{"formula": "tetragonal LiBa2CuO4", "sg": "P4/mmm, No. 123", "xc": "HSE06", "formation energy [eV per atom]": -1.9}
{"formula": "ZrTaSiGe3", "sg": "Pmm2", "case": "1 + 1 superlattice", "xc": "r2SCAN", "average distance from Zr to its 10 nearest neighbors [angstrom]": 2.940}
{"formula": "Sr3Ca3Sn2O", "sg": "P-3m1", "case": "2 + 2 superlattice", "xc": "PBEsol", "formation energy [eV per atom]": -1.1}
{"formula": "UAs2O6", "sg": "C2/m", "xc": "mTASK", "calculated bandgap energy [eV]": 2.1}